{"formula": "initially bare Si(100), with buckled dimers (p(2×2)), after adding 10.2 Cl per nm²", "case": "one impact of a neutral 25 eV Ar atom, incident along the normal, aimed at a point 0.1 Å from the highest atom, which is Cl, on a line that passes 0.10 Å from Cl 1.0 Å above the top and 1.68 Å from Si at the top, slab at 0 K, at the moment of the greatest force on the projectile", "xc": "r2SCAN+rVV10 on r2SCAN geometries", "remark": "not checked against measurements; one trajectory, not a mean", "potential energy (relative to the slab at rest and the projectile far away) [eV]": 12.49}
{"formula": "bare W(110) slab", "case": "one impact of a neutral 25 eV F atom, incident along the normal, on a line that passes 0.87 Å from W at the top and 0.84 Å from W 2.1 Å below the top, slab at 0 K, at the moment of the greatest force on the projectile", "xc": "RPBE on r2SCAN geometries", "remark": "not checked against measurements; one trajectory, not a mean", "potential energy (relative to the slab at rest and the projectile far away) [eV]": 13.54}